Simulation summary

Sr2YbPaO6 (#166); DFT (r2SCAN); conduction-band effective mass 25.00 m_0
Fr2PuO4 (#139); r2SCAN+U; magnetic moment 0.00 μB per atom
C17H10ClN3O2 (#2); r2SCAN+rVV10; density-of-states mass of conduction electrons 4.7 m_0; CB effective density of states at room temperature 2.6e+20 cm⁻³; splitting between the lowest and second-lowest conduction bands 0.01 eV; hole mass 12 m_0; valence-band density-of-states effective mass 8.9 m_0; effective density of states in the valence band at room temperature 6.7e+20 cm⁻³
ScFe2NiC (#123); DFT (r2SCAN) (remark: metallic, and in good metals electrons carry most of the heat); K/μ 2.23; longitudinal acoustic velocity 6.23 km s⁻¹; shear wave velocity 3.30 km s⁻¹; mean sound velocity v_m 3.69 km s⁻¹; T_Debye 483 K; minimal lattice thermal conductivity (k_min) 1.4 W/mK
CsPd(SO4)2 (P-1); DFT (r2SCAN); spin splitting between the valence band edges 0.07 eV; E_CBM(opposite spin) − E_CBM 2.19 eV
Sc3SbTe2 (#15), 121Sb Mössbauer spectrum; r2SCAN+rVV10; Sb isomer shift δ (vs. InSb) 1.68 mm/s; Sb quadrupole coupling constant 0.78 mm/s; principal EFG component V_zz at the Sb site -1.77 ×10²¹ V/m²; Sb-site field-gradient asymmetry parameter 0.24
TlCu(CO3)(OH) (#176); r2SCAN+U+rVV10; magnetic moment 0.12 μB per atom
La2Ga3Al2 (Cmcm); DFT (r2SCAN); unscreened Drude plasma energy 3.05 eV; unscreened plasma energy (minimum over polarisation directions) 2.73 eV; lowest volume plasmon energy E_p 13.31 eV; plasmonic figure of merit −ε′/ε″ at 633 nm 0.10; total solar absorptance of an opaque surface 40 %; visible light transmittance of a 10 nm film 18 %